DFT results

With LDA, we obtain for Co2NiAl6 (P-3m1, No. 164) (constrained to the Co2NiSi6 lattice) a calculated band gap of 0.00 eV.
Calculations on cubic NbC with LDA yield a density of states within about 0.2 eV of the Fermi level of 0.373 states/eV per atom and a mean Fermi velocity of 7.990 10⁵ m/s.